Relaxed structures from a DFT study of Fe on Al's site at the As core of the 30° Shockley partial in AlAs (F-43m)

They can include metastable forms and reference structures, such as a clean host or a free molecule. Learned potentials proposed many of the starting structures, and made any amorphous part.

The defect in the dipole's cell (Al287As288Fe, charge -3, net moment 4 μB), relaxed in r2SCAN:
576
Lattice="21.4726 -19.6914 0.9582 20.3661 19.6914 -0.876 0 0 16.0645" pbc="T T T"
As 12.519 9.419 -0.38
Al 14.852 10.226 -0.256
Al 28.778 10.251 -0.311
As 17.219 6.134 -0.21
As 24.193 6.134 -0.177
Al 19.54 6.949 -0.176
Al 26.504 6.954 -0.231
As 19.519 9.408 -0.187
As 26.474 9.406 -0.233
Al 21.84 10.229 -0.181
As 14.878 12.691 -0.229
Al 17.211 13.506 -0.152
Al 24.165 13.517 -0.172
Al 24.261 3.679 -0.122
As 21.846 12.685 -0.142
As 17.267 15.965 -0.061
As 24.196 15.968 -0.091
Al 15.204 0.393 0.012
Al 22.089 0.4 0.024
Al 19.601 16.802 -0.036
Al 26.907 -2.864 0.221
Al 13.001 -2.913 0.258
As 29.343 -6.954 0.382
As 31.693 -3.599 0.369
Al 10.752 -6.287 0.458
Al 31.672 -6.086 0.472
As 10.767 -3.885 0.458
As 8.409 -7.007 0.596
Al 6.138 -2.843 0.722
Al 34.049 -2.821 0.827
As 6.197 -0.4 0.87
Al 3.961 0.408 0.993
As 41.231 -0.426 1.072
Al 38.951 0.41 1.133
As 34.211 -0.376 1.228
As 4.252 2.874 1.225
Al 6.633 3.663 1.303
As 6.659 6.14 1.397
Al 34.547 3.749 1.483
As 34.589 6.197 1.524
Al 9.008 6.921 1.55
As 32.238 3.021 1.636
Al 11.348 10.26 1.606
As 11.445 2.802 1.656
As 13.711 6.13 1.703
Al 29.959 7.012 1.658
As 29.945 9.451 1.676
As 9.595 -0.631 1.756
Al 13.757 3.659 1.776
Al 27.725 3.685 1.828
As 20.715 6.135 1.839
As 27.666 6.143 1.771
Al 16.037 6.946 1.786
Al 23.03 6.954 1.831
As 16.026 9.411 1.764
As 23.002 9.409 1.823
Al 18.353 10.227 1.82
Al 25.318 10.233 1.783
As 25.315 12.683 1.818
As 30.081 -0.43 1.918
As 18.467 2.861 1.883
As 25.423 2.859 1.893
Al 20.778 3.677 1.897
As 18.368 12.687 1.857
Al 20.693 13.511 1.874
Al 23.061 16.809 1.935
As 23.26 -0.422 2.043
Al 11.784 0.363 2.005
Al 18.627 0.406 2.031
Al 25.563 0.402 2.006
As 20.737 15.967 1.961
As 16.344 -0.422 2.053
As 18.751 -16.817 2.213
Al 21.073 -15.99 2.177
As 21.085 -3.693 2.182
Al 16.444 -2.877 2.191
Al 23.398 -2.877 2.183
As 21.144 -13.526 2.251
Al 16.532 -12.69 2.312
Al 23.474 -12.712 2.262
As 16.536 -10.236 2.338
As 23.494 -10.247 2.285
Al 18.849 -9.423 2.289
Al 25.825 -9.438 2.332
As 18.828 -6.966 2.271
As 25.814 -6.973 2.298
Al 14.192 -6.169 2.333
Al 21.142 -6.151 2.252
As 14.159 -3.719 2.271
As 28.099 -3.691 2.27
Al 30.421 -2.833 2.306
Al 32.213 0.669 2.303
Al 28.142 -6.151 2.366
Al 9.599 -2.998 2.422
As 30.499 -10.282 2.467
Al 11.909 -9.47 2.452
As 11.906 -7.042 2.464
As 32.841 -6.948 2.512
Al 7.261 -6.175 2.621
Al 35.185 -6.162 2.728
As 7.27 -3.736 2.684
As 35.239 -3.7 2.818
Al 7.528 0.326 2.835
Al 37.595 -2.889 2.916
As 2.775 -0.421 2.968
Al 0.513 0.419 3.03
As 37.809 -0.434 3.128
Al 35.513 0.369 3.224
As 7.833 2.781 3.299
As 35.663 2.851 3.45
Al 10.197 3.562 3.61
As 10.186 6.064 3.584
Al 33.434 7.013 3.55
As 12.516 9.413 3.637
Al 31.146 3.83 3.677
As 31.106 6.262 3.665
Al 12.509 6.93 3.687
Al 28.785 10.257 3.699
As 14.964 2.857 3.821
As 28.891 2.862 3.825
As 17.222 6.137 3.808
As 24.195 6.137 3.838
Al 19.543 6.951 3.842
Al 26.506 6.965 3.783
As 19.523 9.41 3.829
As 26.477 9.417 3.781
Al 14.849 10.23 3.761
Al 21.844 10.232 3.836
As 14.872 12.698 3.79
Al 24.173 13.52 3.84
As 21.949 2.858 3.918
Al 17.279 3.676 3.873
Al 24.255 3.679 3.893
As 21.853 12.689 3.871
Al 17.208 13.51 3.869
As 24.211 15.973 3.912
As 26.694 -0.421 4.045
Al 15.15 0.399 4.03
Al 22.082 0.401 4.036
Al 28.996 0.384 3.963
As 17.263 15.97 3.966
Al 19.6 16.804 3.986
As 12.877 -0.435 4.084
As 19.782 -0.417 4.058
As 22.218 -16.81 4.177
Al 17.601 -15.998 4.237
Al 24.565 -15.992 4.185
As 17.602 -3.691 4.213
As 24.58 -3.698 4.213
Al 19.906 -2.873 4.178
Al 26.9 -2.87 4.246
As 17.672 -13.532 4.305
As 24.63 -13.524 4.272
Al 19.99 -12.711 4.268
Al 26.973 -12.722 4.347
As 20.007 -10.248 4.294
Al 22.328 -9.432 4.291
As 15.35 -6.966 4.345
As 22.312 -6.971 4.268
Al 24.635 -6.157 4.292
Al 17.657 -6.146 4.278
Al 12.977 -2.889 4.263
As 26.999 -10.248 4.355
Al 15.374 -9.417 4.355
As 29.347 -6.951 4.398
As 31.705 -3.592 4.382
As 13.065 -10.236 4.459
Al 29.336 -9.434 4.452
Al 10.736 -6.2 4.462
Al 31.676 -6.083 4.487
As 10.716 -3.773 4.452
As 8.414 -6.995 4.607
Al 6.163 -2.859 4.725
Al 34.083 -2.854 4.831
As 6.257 -0.401 4.849
Al 3.988 0.414 4.949
Al 32.279 0.669 4.891
As 41.212 -0.423 5.117
Al 38.92 0.408 5.179
As 4.255 2.872 5.225
As 34.412 -0.446 5.265
Al 6.639 3.624 5.298
As 6.668 6.111 5.391
Al 34.569 3.755 5.48
As 34.598 6.202 5.533
Al 9.009 6.913 5.561
Al 11.347 10.256 5.622
As 11.436 2.803 5.685
As 32.28 3 5.656
As 13.708 6.13 5.721
Al 29.955 7.032 5.69
As 29.942 9.472 5.7
As 9.469 -0.561 5.769
Al 13.745 3.659 5.797
Al 27.717 3.694 5.817
As 27.664 6.153 5.784
Al 16.034 6.946 5.801
Al 23.03 6.953 5.847
As 16.027 9.411 5.778
As 23.003 9.409 5.84
Al 18.355 10.227 5.835
Al 25.319 10.234 5.801
As 25.314 12.684 5.834
As 18.462 2.861 5.904
As 25.416 2.862 5.905
Al 20.776 3.675 5.917
As 20.714 6.134 5.857
As 18.376 12.687 5.87
Al 20.703 13.513 5.889
Al 23.089 16.81 5.947
As 30.276 -0.364 5.962
Al 18.594 0.404 6.048
Al 25.531 0.404 6.031
As 20.758 15.971 5.972
As 16.294 -0.413 6.077
As 23.237 -0.425 6.06
Al 11.64 0.35 6.065
As 18.744 -16.819 6.231
Al 21.07 -15.992 6.195
As 21.079 -3.695 6.198
Al 16.418 -2.868 6.21
Al 23.392 -2.879 6.2
As 21.144 -13.528 6.27
Al 16.538 -12.685 6.326
Al 23.473 -12.711 6.281
As 23.497 -10.245 6.303
Al 18.85 -9.421 6.305
Al 25.827 -9.429 6.349
As 18.826 -6.965 6.286
As 25.824 -6.963 6.314
Al 21.14 -6.151 6.268
As 14.123 -3.691 6.293
As 28.125 -3.67 6.283
Al 30.452 -2.796 6.319
As 16.537 -10.232 6.352
Al 14.174 -6.142 6.353
Al 28.154 -6.137 6.382
Al 9.552 -2.858 6.448
As 30.499 -10.289 6.481
Al 11.893 -9.412 6.474
As 11.87 -6.965 6.49
As 32.838 -6.951 6.529
Al 7.258 -6.171 6.633
As 7.268 -3.738 6.698
Al 35.181 -6.163 6.754
As 35.226 -3.7 6.859
Al 37.58 -2.883 6.941
Al 7.55 0.367 6.871
As 2.866 -0.418 6.971
Al 0.578 0.411 7.036
As 37.755 -0.423 7.18
Al 35.461 0.433 7.307
As 7.811 2.818 7.328
As 35.663 2.891 7.476
Al 10.182 3.577 7.625
As 10.181 6.074 7.604
Al 33.431 7.008 7.556
Al 31.123 3.766 7.667
As 31.115 6.215 7.669
Al 12.507 6.929 7.707
As 12.516 9.412 7.654
Al 28.783 10.274 7.719
As 14.95 2.855 7.841
As 28.856 2.886 7.83
As 17.216 6.134 7.825
Al 26.506 6.964 7.801
As 19.521 9.41 7.846
As 26.479 9.419 7.799
Al 14.851 10.224 7.777
As 14.879 12.69 7.804
Al 29.027 0.436 7.913
As 21.952 2.858 7.936
Al 17.268 3.672 7.893
Al 24.26 3.681 7.911
As 24.195 6.138 7.856
Al 19.539 6.949 7.859
Al 21.844 10.233 7.852
As 21.855 12.691 7.889
Al 17.214 13.506 7.881
Al 24.177 13.521 7.861
As 24.219 15.976 7.939
As 26.728 -0.412 8.03
As 17.276 15.966 7.971
Al 19.613 16.801 7.995
As 12.794 -0.422 8.138
As 19.773 -0.419 8.066
Al 15.089 0.398 8.07
Al 22.073 0.401 8.053
As 22.23 -16.815 8.188
Al 24.574 -16 8.199
As 17.593 -3.692 8.222
As 24.587 -3.693 8.224
Al 19.898 -2.874 8.191
Al 17.61 -15.99 8.259
As 17.675 -13.526 8.321
As 24.636 -13.532 8.285
Al 19.993 -12.708 8.286
Al 26.979 -12.734 8.347
As 20.01 -10.246 8.308
Al 22.331 -9.43 8.307
As 22.316 -6.969 8.281
Al 24.638 -6.153 8.306
Al 17.651 -6.147 8.29
Al 12.938 -2.87 8.299
Al 26.909 -2.863 8.253
As 27.001 -10.258 8.363
Al 15.369 -9.417 8.366
As 15.343 -6.965 8.352
As 29.344 -6.957 8.414
As 31.693 -3.601 8.402
As 13.058 -10.234 8.458
Al 29.336 -9.439 8.466
Al 10.7 -6.11 8.503
Al 31.673 -6.088 8.505
As 10.641 -3.658 8.513
As 8.406 -6.979 8.627
Al 6.181 -2.881 8.751
Al 34.048 -2.823 8.86
As 6.358 -0.425 8.881
Al 4.066 0.403 8.987
As 41.251 -0.427 9.108
Al 38.966 0.409 9.168
As 4.259 2.868 9.246
As 34.207 -0.378 9.262
Al 6.623 3.662 9.324
As 6.662 6.138 9.409
Al 34.547 3.749 9.51
As 34.59 6.197 9.544
Al 9.009 6.918 9.584
Al 11.348 10.257 9.64
As 11.403 2.789 9.702
As 32.238 3.021 9.667
As 13.698 6.117 9.741
Al 29.959 7.023 9.688
As 29.942 9.465 9.707
Al 13.725 3.641 9.818
As 27.668 6.149 9.802
Al 16.026 6.939 9.82
As 16.022 9.405 9.797
Al 25.318 10.235 9.817
As 30.08 -0.431 9.948
As 18.459 2.858 9.918
As 25.424 2.861 9.923
Al 20.772 3.674 9.931
Al 27.726 3.689 9.859
As 20.712 6.133 9.873
Al 23.028 6.953 9.863
As 23.001 9.409 9.856
Al 18.35 10.224 9.852
As 18.371 12.686 9.889
As 25.315 12.684 9.856
Al 20.698 13.512 9.907
Al 25.563 0.404 10.033
As 20.751 15.97 9.992
Al 23.082 16.811 9.97
As 16.299 -0.419 10.08
As 23.26 -0.422 10.065
Al 18.594 0.402 10.055
As 18.76 -16.819 10.245
Al 21.083 -15.994 10.211
As 21.084 -3.694 10.207
Al 16.413 -2.873 10.221
Al 23.397 -2.877 10.212
Al 11.588 0.342 10.164
As 21.149 -13.531 10.284
Al 16.533 -12.69 10.341
Al 23.478 -12.717 10.296
As 23.497 -10.251 10.318
Al 18.85 -9.423 10.318
As 18.827 -6.966 10.295
As 25.816 -6.976 10.328
Al 21.141 -6.151 10.28
As 14.118 -3.699 10.301
As 28.099 -3.692 10.301
Al 30.422 -2.833 10.337
Al 32.21 0.669 10.334
As 16.536 -10.236 10.361
Al 25.827 -9.441 10.361
Al 28.143 -6.153 10.397
Al 14.173 -6.147 10.364
As 30.499 -10.284 10.499
Al 11.891 -9.413 10.473
As 11.866 -6.966 10.485
As 32.842 -6.95 10.545
Al 9.563 -2.851 10.628
Al 7.263 -6.175 10.661
As 7.276 -3.745 10.734
Al 35.186 -6.163 10.76
As 35.241 -3.701 10.849
Al 37.598 -2.89 10.946
As 2.861 -0.417 10.978
Al 0.573 0.41 11.047
Al 7.468 0.375 10.97
As 37.81 -0.435 11.155
As 9.642 -0.531 11.255
Al 35.514 0.369 11.252
As 7.771 2.835 11.345
As 35.666 2.852 11.477
Al 10.152 3.556 11.648
As 10.174 6.061 11.624
Al 33.434 7.01 11.565
Al 31.145 3.83 11.706
As 31.105 6.262 11.693
Al 12.499 6.921 11.725
As 12.513 9.407 11.671
Al 28.784 10.255 11.736
As 17.215 6.13 11.84
Al 26.505 6.964 11.815
As 26.476 9.415 11.815
Al 14.846 10.225 11.794
As 14.872 12.694 11.822
As 14.952 2.841 11.856
As 21.95 2.856 11.947
As 28.89 2.861 11.855
Al 17.266 3.669 11.908
Al 24.256 3.679 11.924
As 24.195 6.136 11.869
Al 19.537 6.946 11.874
As 19.518 9.405 11.861
Al 21.839 10.227 11.868
As 21.846 12.682 11.906
Al 17.207 13.508 11.899
Al 24.165 13.512 11.879
Al 28.995 0.383 11.993
As 17.264 15.969 11.995
As 24.198 15.96 11.959
Al 19.603 16.804 12.014
As 19.79 -0.42 12.067
As 26.693 -0.422 12.074
Al 15.156 0.385 12.102
Al 22.087 0.4 12.057
As 22.232 -16.816 12.209
Al 24.58 -16.006 12.228
As 17.603 -3.696 12.227
As 24.579 -3.7 12.241
Al 19.905 -2.875 12.201
As 12.885 -0.44 12.177
Al 17.604 -15.999 12.267
As 17.674 -13.533 12.333
As 24.637 -13.535 12.302
Al 19.992 -12.712 12.299
As 20.008 -10.249 12.322
Al 22.33 -9.434 12.322
As 22.312 -6.972 12.297
Al 24.636 -6.159 12.322
Al 17.658 -6.15 12.301
Al 12.968 -2.888 12.329
Al 26.899 -2.871 12.276
Al 26.977 -12.726 12.373
As 27 -10.251 12.382
Al 15.375 -9.421 12.377
As 15.352 -6.972 12.358
As 29.347 -6.952 12.43
As 31.705 -3.591 12.413
As 13.065 -10.24 12.455
Al 29.336 -9.434 12.484
Al 10.73 -6.199 12.544
Al 31.676 -6.083 12.518
As 10.704 -3.774 12.583
As 8.41 -6.999 12.651
Al 6.148 -2.877 12.756
Al 34.084 -2.853 12.862
As 6.274 -0.452 12.93
Al 32.277 0.67 12.922
Al 4.029 0.392 13.02
As 41.226 -0.422 13.123
Al 38.931 0.407 13.197
As 34.411 -0.444 13.294
As 4.259 2.861 13.275
Al 6.63 3.648 13.372
As 6.658 6.134 13.43
Al 34.569 3.754 13.506
As 34.596 6.2 13.553
Al 9.003 6.92 13.599
As 11.387 2.749 13.717
As 32.279 3 13.686
Al 29.953 7.02 13.721
As 29.942 9.456 13.732
Al 11.346 10.259 13.654
Al 13.714 3.616 13.827
Al 27.716 3.688 13.848
As 13.693 6.099 13.755
As 27.662 6.146 13.815
Al 16.021 6.93 13.833
As 16.019 9.398 13.811
Al 25.314 10.226 13.835
As 18.47 2.86 13.931
As 25.415 2.859 13.936
Al 20.78 3.676 13.947
As 20.714 6.133 13.888
Al 23.03 6.95 13.878
As 22.998 9.405 13.872
Al 18.348 10.219 13.866
As 18.368 12.68 13.903
As 25.306 12.673 13.872
Al 20.694 13.509 13.922
As 30.274 -0.365 13.993
As 20.743 15.966 14.006
Al 23.069 16.811 13.987
As 16.373 -0.428 14.095
As 23.238 -0.426 14.087
Al 18.646 0.405 14.072
Al 25.531 0.401 14.061
Al 21.075 -15.995 14.226
As 21.081 -3.696 14.223
Al 16.446 -2.883 14.238
Al 23.393 -2.88 14.229
Al 11.557 0.283 14.154
As 18.748 -16.819 14.261
As 21.146 -13.53 14.3
Al 23.477 -12.715 14.312
As 23.498 -10.248 14.334
Al 18.85 -9.422 14.333
As 18.826 -6.967 14.312
As 25.823 -6.966 14.346
Al 21.14 -6.152 14.296
As 14.161 -3.726 14.314
As 28.124 -3.67 14.315
Al 30.451 -2.796 14.35
Al 16.537 -12.688 14.354
As 16.537 -10.235 14.377
Al 25.829 -9.434 14.38
Al 14.196 -6.173 14.38
Al 28.153 -6.137 14.413
As 30.498 -10.283 14.514
Al 11.909 -9.476 14.491
As 11.911 -7.051 14.499
As 32.838 -6.948 14.561
Al 9.551 -2.966 14.636
Al 7.25 -6.186 14.675
Al 35.181 -6.162 14.785
As 7.238 -3.756 14.751
As 35.226 -3.698 14.889
Fe 7.315 0.498 14.946
Al 37.58 -2.881 14.97
As 2.827 -0.419 15.005
Al 0.555 0.413 15.061
As 9.448 -0.566 15.215
As 37.758 -0.42 15.2
Al 35.463 0.435 15.333
As 7.819 2.876 15.39
As 35.661 2.895 15.506
As 10.191 6.089 15.637
Al 33.437 6.984 15.588
Al 10.173 3.596 15.657
Al 31.122 3.759 15.699
As 31.115 6.206 15.701
Al 12.512 6.937 15.736
Al 29.025 0.433 15.946
As 14.965 2.846 15.864
As 28.854 2.882 15.863
Al 17.277 3.674 15.918
As 21.955 2.857 15.967
As 12.957 -0.463 16.1
As 19.797 -0.42 16.103
As 26.725 -0.414 16.063
As 22.224 -16.814 16.225
Al 24.571 -16.003 16.24
Al 19.913 -2.876 16.224
Al 17.608 -15.989 16.288
As 24.634 -13.532 16.319
Al 19.991 -12.707 16.315
As 20.007 -10.244 16.34
Al 22.33 -9.43 16.338
As 22.313 -6.968 16.313
Al 17.663 -6.154 16.323
Al 24.637 -6.154 16.338
As 17.613 -3.7 16.254
As 24.584 -3.693 16.257
As 17.673 -13.525 16.352
Al 26.977 -12.731 16.391
As 26.999 -10.254 16.402
Al 15.375 -9.432 16.399
As 15.358 -6.982 16.385
As 13.07 -10.266 16.489
Al 29.334 -9.435 16.499
